First-principles data

Q: What does r2SCAN give for O 1s core-level photoemission in trigonal Cr₂PdBaO₈ [P3̄] (reference: IrO2, in space group 136)?
A: The VBM-referenced binding energy (BE) is 529.15 eV, the core-level shift is -0.85 eV, the initial-state BE shift is -1.56 eV and the final-state contribution to the core-level shift is 0.71 eV.